First-principles data

[r²SCAN+SOC] Pt2Hf (space group Cmcm, no. 63): formation energy = -1.08 eV/atom
[SevenNet-0 (machine-learned potential)] Heusler InNi2Sc: volume = 15.5 Å³/atom
[OFR2] GaAl3N4 (space group C2/m), -3% biaxial strain in the (001) plane, other dimensions held: energy relative to the unstrained cell = 35.06 meV/atom, mean in-plane stress, positive in tension = -23.05 GPa
[r²SCAN+D3(BJ)-ATM+SOC] ordered CdS0.2Se0.8 (space group R3m, no. 160): hole mass (harmonic mean over directions) = 0.246 m_e
[r²SCAN+D3(BJ)-ATM] Ga3CuP2S2 (space group P-4m2, no. 115): theoretical band gap = 1.12 eV
[PBEsol] Na2Pd3O4 (space group Immm), +1% uniaxial strain along [001]: energy relative to the unstrained cell = 0.388 meV/atom, uniaxial stress, positive in tension = 1.015 GPa
[MACE-MPA-0 (machine-learned potential)] Cd2CsBO3BrCl (space group R3, no. 146): lowest optical phonon at the zone centre (negative if imaginary) = 15.33 cm⁻¹
[HSE06] Cu4Si (space group I4/m, no. 87), uniaxial ε_[001] = +2.25%, ε⊥ = 0 (remark: without LO-TO splitting): highest zone-center phonon = 256 cm-1
[r2SCAN] AlMg2LiSe4 (space group I-4, no. 82): static dielectric constant = 6.8
[r2SCAN] Co6RuFe2La3 (space group C2/m, no. 12): mean distance from Ru to its 6 nearest neighbours = 2.420 Å, mean distance from Fe to its 6 nearest neighbours = 2.395 Å
[LDA] Pb6STe5 (space group P-3m1, no. 164): theoretical band gap = 0.59 eV
[PBEsol] Pt3Ta4 (space group P6/mmm, no. 191): elastic constant C33 = 518.7 GPa, elastic constant C44 = 105.6 GPa, Poisson's ratio (Hill average) = 0.259, longitudinal speed of sound in a polycrystal = 5.025 km/s, transverse speed of sound in a polycrystal = 2.867 km/s, elastic Debye temperature = 372.5 K
[HSE06] SnInMn (space group I4mm, no. 107): theoretical band gap = 0.00 eV
[r2SCAN] B1 aluminium antimonide: lattice constant a = 5.726 Å, density = 5.263 g/cm³, mean distance to the nearest neighbour = 2.863 Å, mean distance from Sb to its 6 nearest neighbours = 2.863 Å [measured: AlSb (F-43m): density = 4218 kg/m³, or 4.218 g/cm³ (298 K)]
[HSE06] TiMo2V (space group F-43m): density of states within about 0.2 eV of the Fermi level = 1.049 states/eV per atom, mean Fermi velocity = 5.338 10⁵ m/s
[PET-OMAD-S (machine-learned potential)] CdBe4Te5 (space group I-4m2, no. 119): elastic constant C44 = 37.80 GPa, Poisson's ratio (Hill average) = 0.265, longitudinal speed of sound in a polycrystal = 4.207 km/s, transverse speed of sound in a polycrystal = 2.381 km/s, elastic Debye temperature = 272.3 K